{"compound": "β-YbLaS3", "method": "PBEsol", "harmonic average of the effective mass of holes over crystal directions [m0]": 0.535, "shear modulus (VRH average) [GPa]": 38.52, "VRH Young's modulus [GPa]": 99.92, "Poisson's ratio (Voigt–Reuss–Hill average)": 0.297, "longitudinal acoustic velocity (polycrystalline average) [km/s]": 4.743, "S-wave velocity of the polycrystalline material [km/s]": 2.549}
{"compound": "Zn6S5Te", "space_group": "C2", "method": "LDA", "harmonic average of the effective mass of holes over crystal directions [m0]": 0.306}
{"compound": "calcium lead telluride (CaPb2Te3)", "space_group": "Immm", "method": "PBEsol", "harmonic average of the effective mass of holes over crystal directions [m0]": 0.154, "shear modulus (VRH average) [GPa]": 24.38, "VRH Young's modulus [GPa]": 61.60, "Poisson's ratio (Voigt–Reuss–Hill average)": 0.264, "longitudinal acoustic velocity (polycrystalline average) [km/s]": 3.282}
{"compound": "HgAgLiSiSe4", "space_group": "Pc", "method": "WC", "remark": "doubtful", "harmonic average of the effective mass of holes over crystal directions [m0]": 0.859}
{"compound": "Sn3S4Se2", "space_group": "R3", "system": "sheet, 1 layer", "method": "MS-PBEl", "harmonic average of the effective mass of holes over crystal directions [m0]": 0.572}
{"compound": "Lu3ScC2F4", "space_group": "Cm", "method": "r²SCAN", "remark": "doubtful", "harmonic average of the effective mass of holes over crystal directions [m0]": 1.014}
{"compound": "ZnAgPS2O2", "space_group": "C2", "method": "r²SCAN", "harmonic average of the effective mass of holes over crystal directions [m0]": 0.904}
{"compound": "rubidium platinum sulfide (RbPt2S3)", "space_group": "R-3m", "method": "PBEsol", "harmonic average of the effective mass of holes over crystal directions [m0]": 1.208}